Calculated properties

When the gas-phase ion-pair process e⁻ + HfCl3(OAc) → HfCl3⁺ + OAc⁻ + e⁻ is calculated with PBE0-D3(BJ)//ωB97X-D3(BJ) (remark: not checked against measurements), the reaction threshold energy from thermochemistry at 0 K is 10.19 eV.

We ran PBE0-D3(BJ)//ωB97X-D3(BJ) on the gas-phase ion-pair formation e⁻ + InH(NMe2)2 → In(NMe2)2⁺ + H⁻ + e⁻ (remark: not checked against measurements; a ground state's spin is unsure) and found that its reaction threshold energy from thermochemistry at 0 K is 8.62 eV.

When the gas-phase ion-pair formation e⁻ + SiClI3 → SiI3⁺ + Cl⁻ + e⁻ is calculated with r2SCAN-D4//ωB97X-D3(BJ) (remark: not checked against measurements), the reaction threshold energy from thermochemistry at 0 K is 7.88 eV.

We ran PBE0-D3(BJ)//ωB97X-D3(BJ) on the ICl2 + Cl⁻ channel of DEA to gaseous ICl3 (remark: not checked against measurements) and found that its reaction threshold energy from thermochemistry at 0 K is -1.91 eV.

When the gas-phase dissociative ionization e⁻ + Y(MeCp) → Y⁺ + MeCp + 2 e⁻ is calculated with CCSD(T)//ωB97X-D3(BJ) (remark: not checked against measurements; a ground state's spin is unsure), the reaction threshold energy from thermochemistry at 0 K is 10.32 eV.

We ran B2GP-PLYP-D3(BJ)//ωB97X-D3(BJ) on the dissociative (e,2e) ionization of gas-phase GeH2(C2H4) to C2H4⁺ and neutral GeH2 (remark: not checked against measurements) and found that its reaction threshold energy from thermochemistry at 0 K is 11.05 eV.

We ran B2GP-PLYP-D3(BJ)//ωB97X-D3(BJ) on the gas-phase dissociative ionization e⁻ + ZnMe(OEt) → Zn(OEt)⁺ + CH3 + 2 e⁻ (remark: not checked against measurements) and found that its reaction threshold energy from thermochemistry at 0 K is 11.31 eV.

We ran r2SCAN-D4//ωB97X-D3(BJ) on the gas-phase dissociative ionization e⁻ + Zr(OiPr) → Zr⁺ + OiPr + 2 e⁻ (remark: not checked against measurements; an atom's spin-orbit lowering may be too small) and found that its reaction threshold energy from thermochemistry at 0 K is 11.16 eV.

We ran r2SCAN-D4//ωB97X-D3(BJ) on the gas-phase dissociative electron attachment e⁻ + TiCl(NMe2) → TiCl + NMe2⁻ (remark: not checked against measurements) and found that its reaction threshold energy from thermochemistry at 0 K is 3.10 eV.

When the gas-phase dissociative ionization e⁻ + SiCl2(py) → SiCl(py) + Cl⁺ + 2 e⁻ (py: pyridine) is calculated with B2GP-PLYP-D3(BJ)//ωB97X-D3(BJ) (remark: not checked against measurements), the reaction threshold energy from thermochemistry at 0 K is 17.08 eV.

When the Zr(SiCl3)Cl2 + Cl⁻ channel of DEA to gaseous Zr(SiCl3)Cl3 is calculated with r2SCAN-D4//ωB97X-D3(BJ) (remark: not checked against measurements), the reaction threshold energy from thermochemistry at 0 K is 1.05 eV.

We ran PBE0-D3(BJ)//ωB97X-D3(BJ) on the gas-phase dissociative electron attachment e⁻ + SeH(NEtMe) → SeH⁻ + NEtMe (remark: not checked against measurements) and found that its reaction threshold energy from thermochemistry at 0 K is -0.15 eV.

When the gas-phase dissociative ionization e⁻ + GeH2(OMe2) → GeH(OMe2) + H⁺ + 2 e⁻ is calculated with r2SCAN-D4//ωB97X-D3(BJ) (remark: not checked against measurements), the reaction threshold energy from thermochemistry at 0 K is 16.53 eV.

We ran B2GP-PLYP-D3(BJ)//ωB97X-D3(BJ) on the gas-phase dissociative electron attachment e⁻ + AlCpH2 → AlCpH⁻ (rearranged) + H (remark: not checked against measurements) and found that its reaction threshold energy from thermochemistry at 0 K is 2.14 eV.

When the gas-phase dissociative electron attachment e⁻ + BiPh → Bi + Ph⁻ is calculated with r2SCAN-D4//ωB97X-D3(BJ) (remark: not checked against measurements), the reaction threshold energy from thermochemistry at 0 K is 1.28 eV.

When the gas-phase electron–TaHF collision process yielding the TaH⁺ fragment ion, a neutral F atom and 2 free electrons is calculated with CCSD(T)//ωB97X-D3(BJ) (remark: not checked against measurements; a ground state's spin is unsure), the reaction threshold energy from thermochemistry at 0 K is 13.62 eV.